Simulation summary

With HSE06, we obtain for full-Heusler AlRu2Ti a volume of 13.7 Å³/atom.

With PBEsol, we obtain for AlB2-type niobium diboride (No. 191) a volume of 9.1 Å³/atom.